Simulation summary

crystal & system & method & remark & shortest lattice constant [Å] & middle lattice constant [Å] & longest lattice constant [Å] & volume per formula unit [Å³] & largest displacement from an ideal site [Å] \\
\hline
TiO2 (anatase, 12 f.u.) with Ti partially replaced by 4 Zn and 8 Ta & lowest-energy configuration in the search, zero-stress geometry, symmetry P-1 & r²SCAN+rVV10 & not checked against measurements & 3.857 & 3.876 & 10.206 & 38.13 & 0.29 \\
α-PbO2-type TiO2 with 2 In for Ti and 1 W for Ti in 16 formula units & lowest arrangement found, stress-free, space group P1 & r²SCAN+rVV10 & not checked against measurements; the α-PbO2-type cell's phonons weren't tested & 4.580 & 4.953 & 5.570 & 31.59 & 0.25 \\